Within HSE06 on r²SCAN+rVV10 geometries, the 8-formula-unit CaTiO3 perovskite supercell with 1 La substituted for Ca and 1 Sc for Ti (single SQS, relaxed to zero stress) (remark: not checked against measurements; the perovskite cell's tilts and polarity may come from its cation order) is found to have an energy relative to 0.875 perovskite CaTiO3 + 0.125 perovskite LaScO3 of 21.1 meV per formula unit.